Computed values

Substitutional Pd on the Ag site in tetragonal AgAl4 [I4/mmm, #139] (substituted fraction x = 1/5) was studied in r2SCAN+rVV10 (remark: doubtful: it includes the strain energy of another functional's geometry), where its substitution energy equals -1.7 eV.
Within vdW-DF-C09, substitutional Nb on the Ti site (site 4 of 4) in tetragonal Ti8CN4 [P-4m2, #115] (substituted fraction x = 1/16) (remark: doubtful: it includes the strain energy of another functional's geometry) is found to have a substitution energy of 0.7 eV.
I substituting for Te (next to 3 Mg and 1 Zn) in MgZn2SeTe2 [P3m1] (1 in 18) was studied in MACE-MPA-0+D3(BJ) (machine-learned potential), where its substitution energy equals -0.6 eV.
Within HSE06, Mo substituting for Ni in NiSi [Pmmn] (1 in 16) (remark: doubtful: it includes the strain energy of another functional's geometry) is found to have a substitution energy of 1.0 eV.